First-principles data

compound & symmetry & method & a-axis lattice constant [Å] & c-axis length [Å] \\
\hline
InGaPAs & P-4m2 & DFT-HSE06 & 4.084 & 11.63 \\